Computed values

When Au2GaAlO4 [P-3m1] is calculated with SevenNet-l3i5 (machine-learned potential), the formation energy is -1.53 eV per atom.
We ran SevenNet-l3i5 (machine-learned potential) on Al2NP [P3m1] (remark: doubtful: it includes the strain energy of another functional's geometry) and found that its formation energy is -0.56 eV per atom.
We ran DFT-PBE on Co6PAs3 [Cmc2_1] and found that its formation energy is -0.24 eV per atom.
When In3Al2As3P2 [R3m] is calculated with PBE+D3(BJ), the formation energy is -0.28 eV per atom.
We ran DFT-PBEsol on y-YPS and found that its formation energy is -3.30 eV per atom.
We ran MACE-MPA-0 (machine-learned potential) on Co2NBr [P3m1] and found that its formation energy is 0.10 eV per atom.
We ran DFT (LDA) on Pd5In [Pmm2] and found that its formation energy is -0.16 eV per atom.
We ran PET-OMAD-S (machine-learned potential) on stannite Cu2HgSiTe4 [I-42m] and found that its formation energy is -0.07 eV per atom.
When AlGaO3 [R32] is calculated with DFT-PBE (remark: doubtful: it includes the strain energy of another functional's geometry), the formation energy is -2.38 eV per atom.
We ran DFT-PBEsol on NiAuIn2 [P2/m] and found that its formation energy is -0.19 eV per atom.
We ran MACE-MPA-0 (machine-learned potential) on TaNb3O8 [Pmmm] and found that its formation energy is -2.64 eV per atom.
When ZrHfO4 [P-4m2] is calculated with DFT-PBEsol (remark: doubtful: it includes the strain energy of another functional's geometry), the formation energy is -3.60 eV per atom.
When cubic double perovskite ScPb2SbO6 is calculated with DFT-PBE, the formation energy is -1.81 eV per atom.
When Bi2Se [P-3m1] is calculated with PET-OMat-S (machine-learned potential) (remark: doubtful: it includes the strain energy of another functional's geometry), the formation energy is -0.15 eV per atom.
We ran PBE+U on NaNiCrF6 [P42nm] and found that its formation energy is -2.82 eV per atom.
We ran DFT (r2SCAN) on SiGe [P6_3/mmc] and found that its formation energy is 0.47 eV per atom.
We ran rev-vdW-DF2 on Zr3TaSe8 [P2/m] (remark: doubtful: it includes the strain energy of another functional's geometry) and found that its formation energy is -1.21 eV per atom.
When TiIrCoNi [Pmmm] is calculated with DFT (LDA), the formation energy is -0.54 eV per atom.
When AgInPt3O8 [R3m] is calculated with DFT-PBEsol, the formation energy is -0.70 eV per atom.
We ran revPBE+D3(BJ) on CuAu-ordered InGaSb2 [P-4m2] (remark: doubtful: it includes the strain energy of another functional's geometry) and found that its formation energy is -0.03 eV per atom.
We ran DFT (LDA) on AuCuSb [P4/nmm] (remark: doubtful: it includes the strain energy of another functional's geometry) and found that its formation energy is 0.05 eV per atom.
When Ti4ZnPbC2 [P-6m2] is calculated with vdW-DF2, the formation energy is -0.55 eV per atom.
We ran DFT (r2SCAN) on CaSrTi2O6 [Fm-3m] (remark: doubtful: it includes the strain energy of another functional's geometry) and found that its formation energy is -3.46 eV per atom.
We ran DFT-PBEsol on SnGeSb4S8 [Cm] and found that its formation energy is -0.24 eV per atom.